Calculated properties

r2SCAN+rVV10 gives BH3 adsorbed on fluorinated monoclinic HfO2(-111), with 18.3 F per nm² (coverage 0.76 per nm², intact) (remark: the surface is metastable, as it has a lower form) a deformation energy of the surface of 0.58 eV, a deformation energy of the adsorbate of 0.67 eV, an interaction energy of the deformed adsorbate and surface of -2.07 eV, a nonlocal dispersion term of the adsorption energy of -0.19 eV, a zero-point energy change on adsorption of 0.16 eV and a highest harmonic wavenumber of the adsorbate of 2675 cm-1.
r2SCAN+rVV10//rev-vdW-DF2 predicts that CH3C* → CH2C* + H* on Ni/Si-terminated NiSi(111) (remark: not checked against measurements) has a reaction energy (each species adsorbed separately) of -0.45 eV.
r2SCAN+rVV10 predicts that a surface O atom (bonded to Si, and to Hf of the adsorbate; 3.3 Å below the adsorbate-free surface's top heavy atom) beside the adsorbed product of the step O-H* + HfCl4 → O-HfCl3* + HCl on α-cristobalite SiO2(101) surface with 2.4 OSi(CH3)3 and 2.4 OH groups per nm² (areal coverage of 0.61 per square nanometer) (remark: one of several forms of this termination; the product may have lower forms) has a bond length O-Si of 1.63 Å and a bond length O-Hf (to the adsorbate) of 1.91 Å.
LAK on r2SCAN geometries predicts that an In atom (bonded to 6 O; 3.62 Å from the defect) at an O vacancy (charge 0; the missing O was bonded to 4 Zn; nearest metals Zn at 1.6 Å, Zn at 1.7 Å, Zn at 1.8 Å, Zn at 1.9 Å and Zn at 2.7 Å) in amorphous 1:3:6 indium-gallium-zinc oxide (remark: such values missed their lab check, which had only other elements; a learned potential made the glass) has a quadrupole coupling C_Q of ¹¹⁵In of -119 MHz.
r2SCAN + SOC predicts that Pt3Tl2 (No. 194) (at the r2SCAN equilibrium geometry) has a mean Fermi velocity of 4.28 ×10⁵ m/s.
r2SCAN + T-matrix and Boltzmann transport predicts that a F(Si) center in diamond cubic Si (neutral charge state, 1 unpaired electron, off-site F, resembling a vacancy–interstitial pair, defect concentration 1 × 10²⁰ cm⁻³) (remark: this method missed its lab check; leaves out scattering by the defect's spin or reorientation; rough, as its spin state depends on the k-points; rough, as an atom is too loosely held to be harmonic) has a mean phonon-defect scattering rate from the force-constant change alone (1 THz) of 1.1 ns⁻¹, a mean phonon-defect scattering rate from the force-constant change alone (1.5 THz) of 14 ns⁻¹, a mean phonon-defect scattering rate from the force-constant change alone (2 THz) of 450 ns⁻¹, a mean phonon-defect scattering rate from the force-constant change alone (3 THz) of 110 ns⁻¹, a mean phonon-defect scattering rate from the force-constant change alone (4 THz) of 150 ns⁻¹ and a mean phonon-defect scattering rate from the force-constant change alone (6 THz) of 170 ns⁻¹.
BEEF-vdW on rescaled rev-vdW-DF2 geometries gives Ge substituting for one Si atom at a depth of 0.6 Å in Co/Si-terminated CoSi(100) (remark: the same calculation in rev-vdW-DF2 missed its lab check on pure metals; the clean slab may be magnetic) a substitution energy (Ge taken from solid Ge, Si returned to solid Si) of 0.56 eV.
r2SCAN predicts that the (Cl(S) + Va(S)) complex in tungstenite (WS2) (No. 194) (2H polytype, at the measured lattice, charge -1, atom: W with 4 S at 2.37 to 2.39 Å and 1 Cl at 2.43 Å, 2.4 Å from the defect) has a Bader charge of W (ground state) of 1.08 e and a change in the Bader charge of W (from the perfect crystal) of -0.28 e.
harmonic transition-state theory on r2SCAN+rVV10//rev-vdW-DF2 gives SiCl2N(CH3)2* → N(CH3)2* + SiCl2* over the Si-terminated (011) facet of RhSi (MnP-type structure, b < a < c) (remark: the same calculation in rev-vdW-DF2 missed its lab check on barriers) a log10 of the forward rate constant in s⁻¹ (200 °C) of 7.8, a log10 of the forward rate constant in s⁻¹ (300 °C) of 8.8, a log10 of the forward rate constant in s⁻¹ (400 °C) of 9.5 and a log10 of the backward rate constant in s⁻¹ (300 °C, per site at unit coverages) of 9.3.
r2SCAN + SOC gives NbPSe (No. 71) (r2SCAN-relaxed structure, a < b < c) a mean Fermi velocity of 4.30 ×10⁵ m/s.
r2SCAN+rVV10 predicts that one Xe atom in organosilicate glass (SiCOH) with one methyl group to three Si (modelled as Si30C10O55H30) (at one cell's bottleneck, centred 0.87 Å from the nearest atom of the undisturbed glass, closest contact Xe to H 2.77 Å, at the transition state) (remark: the glass is a bond-switching model) has a harmonic wavenumber of the guest with the glass held still (highest mode) of 90 cm-1 and a harmonic wavenumber of the guest with the glass held still (2nd highest mode) of 60 cm-1.
ωB97M-V//ωB97X-D3(BJ) gives the gas-phase dissociation SnEt2⁻ → SnEt⁻ + C2H5 (remark: not checked against measurements) a dissociation energy at 0 K of 2.07 eV.
CCSD(T)//ωB97X-D3(BJ) gives the gas-phase dissociative electron attachment e⁻ + ZrF(NMe2) → Zr(NMe2)⁻ + F (remark: not checked against measurements; a ground state's spin is unsure) a thermochemical threshold energy at 0 K of 6.13 eV.
transition-state theory on r2SCAN+rVV10 predicts that the reaction Ru(tmm)(CO)3 → Ru(tmm)(CO)2* + CO* (Ru(tmm)(CO)3 = tricarbonyl(trimethylenemethane)ruthenium) at a full inhibitor layer of CF3COOH (bound by CF3COOH → C2O2F3* + ½ H2; 5.6 per nm²), less one molecule per cell, on clean TiN(100) (10 Pa gas pressure, 1.78 nm² cell) (remark: not checked against measurements; from a constrained structure, not a true saddle; with estimated vibrations) has a log10 of the reverse rate constant in s⁻¹ (250 °C) of 11.0.
optB88-vdW//r2SCAN+rVV10 gives the reaction HfCp(NMe2)3 → Hf(C5H5)(NMe2)2* + NMe2* (HfCp(NMe2)3 = (cyclopentadienyl)tris(dimethylamido)hafnium) at a full inhibitor layer of benzaldehyde (bound by benzaldehyde → C7H5O* + ½ H2; 2.5 per nm²), less one molecule per cell, on clean ruthenium (0001) surface (1.57 nm² supercell) (remark: not checked against measurements) a transition-state energy (relative to the separated reactants) of 0.82 eV, an activation barrier (from the adsorbed state) of 2.09 eV, a shift of the transition-state energy by the inhibitor (inhibited less uninhibited surface, each at its best site) of 2.52 eV and a reaction energy (from the separated reactants to the adsorbed products) of 0.32 eV.
HSE06 predicts that the (H(i) + O(i)) complex in β-Si3N4 (No. 176) (ground-state configuration in each charge state) (remark: not checked against measurements) has a relaxation volume (charge +1, Fermi level at the valence band top) of 3.4 Å³, a relaxation volume (charge +1, Fermi level at the conduction band bottom) of 5.6 Å³, a slope of the formation energy with tensile biaxial strain in the (001) plane (charge +1, Fermi level at the valence band top) of -110 meV/%, a slope of the formation energy with tensile strain under uniaxial stress along [100] (charge +1, Fermi level at the valence band top, minimum over orientations) of -70 meV/% and a slope of the formation energy with tensile strain under uniaxial stress along [100] (charge +1, Fermi level at the valence band top, maximum over orientations) of -5 meV/%.
r2SCAN+rVV10 predicts that Br adsorbed on clean NiAl(110), coverage 8.7 nm⁻² (0.92 nm² surface cell) (remark: from a provisional projection) has a mean ICOHP of the intact back bonds to Al before the modification (surface Ni bonded to 1 Br of the added atoms) of -1.56 eV and a mean ICOHP of the intact back bonds to Al after the modification (surface Ni bonded to 1 Br of the added atoms) of -1.46 eV.
r2SCAN predicts that H_i in a-In-Zn-O (In:Zn = 5:1) (charge +1, H bonded to an O whose In neighbours lie at 2.12 and 2.21 Å, next O at 1.79 Å from the H) (remark: a learned potential made the glass; this method's wavenumbers just missed their lab check) has a harmonic O-H stretch wavenumber of 3190 cm-1, a O-H bond length of 0.993 Å and a Bader charge of H of 0.62 e.
LAK predicts that PdHg (No. 198) (at the r2SCAN equilibrium geometry) has a product ρλ of resistivity and mean free path (constant mean free path) of 13.3 ×10⁻¹⁶ Ω m².
RPBE//rev-vdW-DF2 predicts that CCCC* → 2 C2* on the Si-terminated (112) surface of tetragonal MoSi2 (remark: the saddle has no imaginary mode on a rigid slab; the surface itself rearranges; the barrier may be too low, as DFT didn't follow the whole path) has an activation barrier from the adsorbed reactant of 1.84 eV.
r2SCAN+rVV10//rev-vdW-DF2 gives the reaction chain-C6* → CCCCC* + C* on Al-terminated θ-CuAl2(001) (chain-C6: a chain of bare carbon atoms) (remark: not checked against measurements; the surface itself rearranges) a reaction energy (each species adsorbed separately) of -0.02 eV.
r2SCAN gives Sn on Zn's site in zinc-blende ZnS (F-43m) (net spin 0 μB at charge +2 and 1 μB at charge +1) (remark: such energies were too low in their lab check) a vertical emission energy if radiative (electron capture at charge +2) of 0.95 eV, a vertical photoionization energy (electron release from charge +1) of 2.29 eV, a vertical emission energy if radiative (hole capture at charge +1) of 0.42 eV and a vertical photoionization energy (hole release from charge +2) of 1.76 eV.
r2SCAN ΔSCF on r2SCAN+rVV10 geometries predicts that a surface W atom (bonded to 10 W, and to Si of the adsorbate; level with the adsorbate-free surface's top heavy atom) beside reacted SiMe2(NMe2)2 (split into C5H15N2Si (on W) and CH3 (on W)) on adsorbate-free W(110) (areal coverage of 0.88 per square nanometer) (remark: its lab check passed, but had no case like this; other products may be lower) has a core-level W 4f7/2 binding energy (from the Fermi level, calibrated to one measured line) of 30.92 eV, a core-level W 4f7/2 binding-energy shift (relative to the substrate's own line) of -0.47 eV, an initial-state part of the W 4f7/2 shift (relative to the substrate's own line) of -0.37 eV and a final-state (screening) part of the W 4f7/2 shift (relative to the substrate's own line) of -0.10 eV.
RPBE//rev-vdW-DF2 gives the reaction H2* + I* → HI* + H* on Al-terminated γ-TiAl(110) (remark: not checked against measurements) a reaction energy (each species adsorbed separately) of 0.77 eV.
PBEsol gives Sb solute substituting for Mo at the edge dislocation with Burgers vector 1/2⟨111⟩ in Mo (No. 229) (1/2⟨111⟩(110) slip system, dislocation line along ⟨112⟩, one defect every 7.7 Å along the dislocation) a distance from Sb to its nearest atom (at the core) of 2.73 Å, a Löwdin charge of Sb (at the core) of -0.03 e, a distance of its best site from the core's centre of 1.8 Å and an excess Voronoi volume of its best site in the clean core of 15.5 %.
HSE06 ΔSCF predicts that an In atom (bonded to 5 O at 2.06 to 2.38 Å; 2.5 Å from the defect's centre; 0.9 Å into the bixbyite In2O3 from the interface) at an O vacancy (charge +2; 1.2 Å into the amorphous Al2O3 from the interface) in a stack of bixbyite In2O3(001) capped with amorphous Al2O3 (remark: atoms' shifts narrowly missed their lab check; one small model of the interface) has a core-level In 3d binding-energy shift (relative to the same atom without the defect) of 1.07 eV.
PBEsol gives ZrO2 in the P21/c phase with Ge/(total cations) = 12.5% and the dopants filling adjacent cation sheets one at a time perpendicular to the polar cell's a axis (no applied stress or strain, modeled with a Zr28Ge4O64 cell) (remark: not checked against measurements) a mean optical permittivity of 5.28.
HSE06-D3(BJ)//r2SCAN+rVV10 gives the reaction Hf(hfac)2* + F* + Hhfac(g) → Hf(hfac)3* + HF(g) at a top Hf atom (originally bonded to 6 F) on glassy HfOF2 (1.39 nm² surface cell) (remark: not checked against measurements; a state may be metastable; crowded by its periodic images; one site of one small amorphous model) a reaction energy of the ligand's uptake of 0.39 eV.
transition-state theory on r2SCAN+rVV10 predicts that the reaction Ru(tmm)(CO)3 → Ru(CO)3* + tmm* (Ru(tmm)(CO)3 = tricarbonyl(trimethylenemethane)ruthenium) at a full inhibitor layer of benzenethiol (bound by PhSH → C6H5S* + ½ H2; 5.4 per nm²) on clean copper (111) surface (10 Pa gas pressure, 1.48 nm² cell) (remark: not checked against measurements; a surface atom is drawn up, over an unknown barrier; from a constrained structure, not a true saddle; its electronic state is in doubt; the final products' energy is unknown; with estimated vibrations) has a log10 of the net rate per site in s⁻¹, ignoring competing reactions (150 °C) of -41.3, a log10 of the net rate per site in s⁻¹, ignoring competing reactions (250 °C) of -33.5 and a log10 of the net rate per site in s⁻¹, ignoring competing reactions (350 °C) of -28.2.
scalar-relativistic PBE0 gives a pair of neutral Cu and Ag atoms in vacuum (lowest-lying state found, unrestricted orbitals) (remark: unlike r2SCAN's) a net number of unpaired spins (0.3 Å apart) of 2.
PBEsol predicts that S at the coincidence interface of Mo(110) with Ti-terminated TiN(111) (one solute atom per 0.98 nm², matched at 14:13 surface cells, rotated by 0.8°, TiN strained by 0.2% and -2.7%) (remark: the same calculation in r2SCAN missed its lab check; an idealized interface, with no sites tried inside the TiN) has a Rice-Wang change in the work of separation per solute atom (negative if embrittling) (solute on the Mo fracture surface) of -2.91 eV.
r2SCAN predicts that (Al,Ce):HfO2, tetragonal P42/nmc, 12.5% Al plus 6.25% Ce cation-site substitution with compensating vacancies on 3.12% of O sites (unstressed, disorder represented by a single Hf26Al4Ce2O62 quasirandom cell) (remark: the same calculation in r2SCAN+rVV10 missed its lab check; the tetragonal cell is distorted, and is tetragonal only on average) has a mean static permittivity (at fixed strain) of 28.8, a lowest principal static permittivity (at fixed strain) of 20.1, a middle principal static permittivity (at fixed strain) of 27.7 and a highest principal static permittivity (at fixed strain) of 38.7.